First-principles data

formula, symmetry, system, functional, result
Fe3Mn, "Pm-3m, no. 221", -, r2SCAN+rVV10, E_f 0.1 eV per atom
BaPCl, "Cc, no. 9", -, PET-OMAD-S (machine-learned potential), cell volume per atom 30 Å3/atom
SnGeO2, "Cmc2_1, no. 36", -, GLLB-SC, m_e* 0.45 mₑ
Zn4MgO5, "Cm, no. 8", "(100) biaxial strain, ε = +0.5%", PBEsol, cell volume per atom 12 Å3/atom